Simulation summary

baddeleyite-type HfO₂, complex of a substitutional Y impurity at the Hf site and the O vacancy, 3-coordinate O site, mean O–Hf bond length 2.08 Å, spin-only moments 0 μB (charge +1) and 1 μB (charge 0), charge 0 in a higher-lying local minimum; HSE06 (remark: such barriers missed their lab check, and real ones can be far lower); nonradiative electron capture barrier in the Marcus approximation, charge state +1 before capture 0.05 eV
4H-SiC (P63mc), interstitial C next to interstitial O, net spin 1 μB at charge +1 and 0 μB at charge 0; HSE06 (remark: other motions may carry the capture; such barriers missed their lab check, and real ones can be far lower); nonradiative electron capture barrier in the Marcus approximation, charge state +1 before capture 0.05 eV
cubic diamond (C), complex of a Ge substitutional and a Mg substitutional, net magnetization 1 μB (q = +1), 0 μB (q = 0); HISS (remark: it has rearranged away from the named sites; other motions may carry the capture; such barriers missed their lab check, and real ones can be far lower); non-radiative hole-capture barrier by Marcus theory, starting from charge state 0 0.16 eV
α-Al₂O₃, substitutional vanadium impurity at the Al site, net magnetization 1 μB (q = +1), 2 μB (q = 0); DD-r2SCAN (remark: such barriers missed their lab check, and real ones can be far lower); non-radiative hole-capture barrier by Marcus theory, starting from charge state 0 0.68 eV
low quartz (SiO₂), B at an interstitial site, M_tot = 1 μ_B at q = 0, M_tot = 0 μ_B at q = -1, metastable state at q = 0; DD-r2SCAN (remark: one charge is never the lowest (negative U); other motions may carry the capture; one vibration describes it poorly; such barriers missed their lab check, and real ones can be far lower); nonradiative electron capture barrier in the Marcus approximation, charge state 0 before capture 0.78 eV
Si-I, complex of an In substitutional and a S substitutional, net magnetization 0 μB (q = +1), 1 μB (q = 0); DD-r2SCAN (remark: such barriers missed their lab check, and real ones can be far lower); nonradiative electron capture barrier in the Marcus approximation, charge state +1 before capture 0.22 eV
wurtzite AlN, substitutional Sr impurity at the Al site, net magnetization 1 μB (q = 0), 0 μB (q = -1); DD-r2SCAN (remark: such barriers missed their lab check, and real ones can be far lower); non-radiative hole-capture barrier by Marcus theory, starting from charge state -1 0.25 eV
beta-Si3N4 (P63/m), P on Si's site next to P on Si's site, net spin 1 μB at charge +1 and 0 μB at charge 0, in a metastable form at charge +1; HSE06 (remark: it has rearranged away from the named sites; one charge is never the lowest (negative U); such barriers missed their lab check, and real ones can be far lower); nonradiative electron capture barrier in the Marcus approximation, charge state +1 before capture 1.29 eV; height of the crossing point above the initial-state minimum in the configuration coordinate diagram, hole capture at q = 0 0.06 eV; non-radiative hole-capture barrier by Marcus theory, starting from charge state 0 0.02 eV
rutile SnO₂ (P4₂/mnm), substitutional Hg impurity at the Sn site, net magnetization 2 μB (q = 0), 1 μB (q = -1); DD-r2SCAN (remark: such barriers missed their lab check, and real ones can be far lower); nonradiative electron capture barrier in the Marcus approximation, charge state 0 before capture 0.38 eV; height of the crossing point above the initial-state minimum in the configuration coordinate diagram, hole capture at q = -1 0.63 eV; non-radiative hole-capture barrier by Marcus theory, starting from charge state -1 0.49 eV
bixbyite Y₂O₃, substitutional vanadium impurity at the Y site, Y site in a shell of 6 O, mean radius 2.28 Å, charge states +1 and 0 with net moments of 1 μB and 2 μB respectively; HISS (remark: a real capture probably passes through an excited state; the carrier changes its orbital on the way; the host also self-traps holes; such barriers missed their lab check, and real ones can be far lower); non-radiative hole-capture barrier by Marcus theory, starting from charge state 0 0.38 eV
zinc-blende GaAs (F-43m), Sn on Ga's site next to a vacancy of Ga, net spin 2 μB at charge 0 and 1 μB at charge -1; HISS (remark: the carrier changes its orbital on the way; such barriers missed their lab check, and real ones can be far lower); nonradiative electron capture barrier in the Marcus approximation, charge state 0 before capture 0.96 eV; non-radiative hole-capture barrier by Marcus theory, starting from charge state -1 0.04 eV
β-Ga₂O₃, complex of a substitutional N impurity at the O site and the Ga vacancy, Ga site with 4 O neighbours at a mean 1.84 Å and O site with 3 Ga neighbours at a mean 1.87 Å, magnetic moment 1 μ_B at q = -1 and 0 μ_B at q = -2, metastable configuration at q = -1; HSE06 (remark: one charge is never the lowest (negative U); the host also self-traps holes; such barriers missed their lab check, and real ones can be far lower); non-radiative hole-capture barrier by Marcus theory, starting from charge state -2 0.06 eV
zinc-blende BN, B-on-N antisite, net magnetization 2 μB (q = 0), 1 μB (q = -1); HSE06 (remark: the spin is unsure; such barriers missed their lab check, and real ones can be far lower); nonradiative electron capture barrier in the Marcus approximation, charge state 0 before capture 2.02 eV; non-radiative hole-capture barrier by Marcus theory, starting from charge state -1 1.03 eV
wurtzite ZnO, complex of a substitutional Ga impurity at the Zn site and the Zn vacancy, net magnetization 2 μB (q = +1), 1 μB (q = 0); DD-r2SCAN (remark: the carrier changes its orbital on the way; such barriers missed their lab check, and real ones can be far lower); nonradiative electron capture barrier in the Marcus approximation, charge state +1 before capture 0.67 eV; non-radiative hole-capture barrier by Marcus theory, starting from charge state 0 0.00 eV
zinc-blende GaP (F-43m), interstitial Ga, net spin 1 μB at charge 0 and 0 μB at charge -1; r²SCAN (remark: one charge is never the lowest (negative U); such barriers missed their lab check, and real ones can be far lower); nonradiative electron capture barrier in the Marcus approximation, charge state 0 before capture 0.07 eV
InGaZnO4 (P2/m), Hf on In's site next to a vacancy of Ga, with its cations ordered, on the In site with 6 O neighbours at a mean 2.19 Å, net spin 1 μB at charge +1 and 2 μB at charge 0, in a metastable form at charge +1; DD-r2SCAN (remark: may be a broken-symmetry spin state; one charge is never the lowest (negative U); the carrier's state changes on the way, so the curve is extrapolated; the carrier changes its orbital on the way; such barriers missed their lab check, and real ones can be far lower); nonradiative electron capture barrier in the Marcus approximation, charge state +1 before capture 0.83 eV
c-In₂O₃, substitutional Na impurity at the In site, In site in a shell of 6 O, mean radius 2.19 Å, charge states +1 and 0 with net moments of 1 μB and 0 μB respectively; r²SCAN (remark: the same atoms are lower as another defect; from an extrapolated curve; such barriers missed their lab check, and real ones can be far lower); nonradiative electron capture barrier in the Marcus approximation, charge state +1 before capture 0.01 eV
monoclinic ZrO₂, substitutional Ir impurity at the Zr site, net magnetization 2 μB (q = +1), 1 μB (q = 0); r²SCAN (remark: the spin is unsure; such barriers missed their lab check, and real ones can be far lower); nonradiative electron capture barrier in the Marcus approximation, charge state +1 before capture 1.61 eV
HfZrO4 (Pc), Sc on Hf's site next to a vacancy of O, on the O site with 2 Hf + 2 Zr neighbours at a mean 2.19 Å, net spin 1 μB at charge -2 and 0 μB at charge -3, in a metastable form at charge -3; r²SCAN (remark: the pair isn't bound at some charges; one charge would lose its carrier to a band; from an extrapolated curve; such barriers missed their lab check, and real ones can be far lower); nonradiative electron capture barrier in the Marcus approximation, charge state -2 before capture 0.29 eV
hafnon (HfSiO₄), Si-on-Hf antisite, net magnetization 0 μB (q = 0), 1 μB (q = -1); HSE06 (remark: other motions may carry the capture; such barriers missed their lab check, and real ones can be far lower); non-radiative hole-capture barrier by Marcus theory, starting from charge state -1 1.17 eV
wurtzite GaN (P6₃mc), complex of a substitutional O impurity at the N site and the Ga vacancy, net magnetization 2 μB (q = 0), 1 μB (q = -1); DD-r2SCAN (remark: the spin is unsure; the carrier changes its orbital on the way; such barriers missed their lab check, and real ones can be far lower); nonradiative electron capture barrier in the Marcus approximation, charge state 0 before capture 0.76 eV; non-radiative hole-capture barrier by Marcus theory, starting from charge state -1 0.52 eV
rutile TiO₂ (P4₂/mnm), substitutional Fe impurity at the Ti site, net magnetization 5 μB (q = -1), 4 μB (q = -2); HISS (remark: depends on the cell's size; such barriers missed their lab check, and real ones can be far lower); nonradiative electron capture barrier in the Marcus approximation, charge state -1 before capture 0.02 eV
hexagonal La2O3 (P-3m1), Cr on La's site, net spin 2 μB at charge +1 and 3 μB at charge 0; DD-r2SCAN (remark: the host also self-traps holes; such barriers missed their lab check, and real ones can be far lower); non-radiative hole-capture barrier by Marcus theory, starting from charge state 0 0.28 eV
zinc-blende SiGe (F-43m), C on Si's site next to a vacancy of Ge, an ordered alloy, net spin 0 μB at charge 0 and 1 μB at charge -1; DD-r2SCAN (remark: the same atoms are lower as another defect; the spin is unsure; may be a broken-symmetry spin state; other motions may carry the capture; the carrier changes its orbital on the way; such barriers missed their lab check, and real ones can be far lower); nonradiative electron capture barrier in the Marcus approximation, charge state 0 before capture 0.15 eV